clean Ru(0001), reaction Ru(tmm)(CO)3 → Ru(tmm)(CO)2* + CO* (Ru(tmm)(CO)3 = tricarbonyl(trimethylenemethane)ruthenium) at a full inhibitor layer of pentanenitrile (bound by BuCN → C5H8N* + ½ H2; 2.5 per nm²), 1.57 nm² supercell, gas pressure 10 Pa by transition-state theory on r2SCAN+rVV10 (remark: not checked against measurements; from a constrained structure, not a true saddle; the inhibitors move aside, over an unknown barrier; the top may be a constrained point on the way into the layer; with estimated vibrations) -> Arrhenius activation energy of the reaction from the adsorbed state at 250 °C 0.76 eV, log10 of the pre-exponential factor for the reaction from the adsorbed state in s⁻¹ at 250 °C 12.8, log k (base 10, k in s⁻¹) for the surface reaction from the adsorbed state at 250 °C 5.5, log10 of the reverse rate constant in s⁻¹ at 250 °C 1.9, log10 of the site-normalized forward reaction rate in s⁻¹ at 250 °C, treating the reaction as irreversible -2.0